Computed values

At the r2SCAN+rVV10 level, Ge₂TeSe₆ [No. 12] shows a mean distance d_avg of the 6 nearest atoms from the Ge site of 2.581 Å.

According to HSE06, Sr₂Ge₄Te₅S [No. 12] has a mean distance d_avg of the 6 nearest atoms from the Ge site of 3.020 Å.

According to r²SCAN, Ge₅S₃Te₂ [No. 12] has a mean distance d_avg of the 6 nearest atoms from the Ge site of 2.855 Å.